Calculated properties

O vacancy with 2 N in place of 2 O beside it near the interface of orthorhombic Hf0.5Zr0.5O2(100) on amorphous SiO2, at a depth of 0.7 Å in orthorhombic Hf0.5Zr0.5O2, measured from interface 1
functional: TASK
remark: one site in one model; a metastable level in HSE06; includes a wider rearrangement of the stack; the same calculation in HSE06 missed its lab check
thermodynamic transition level (+1/0) with respect to the valence band maximum of orthorhombic Hf0.5Zr0.5O2: 1.87 eV

V_O near the interface of orthorhombic Hf0.5Zr0.5O2 with its (100) face on amorphous Al2O3, interface 2, depth 1.9 Å into a-Al2O3, 3 aluminum neighbors
functional: TASK
remark: one site in one model; not converged with the cell's size; a lower structure may be missing; the same calculation in HSE06 missed its lab check
thermodynamic transition level (+2/0) with respect to the valence band maximum of orthorhombic Hf0.5Zr0.5O2: 3.38 eV